Calculated properties

At the PBE level, Ba2SO [#123] (remark: doubtful: it includes the strain energy of another functional's geometry) shows an alloy formation enthalpy from the Fm-3m parent compounds BaS and BaO of 192.4 meV atom⁻¹.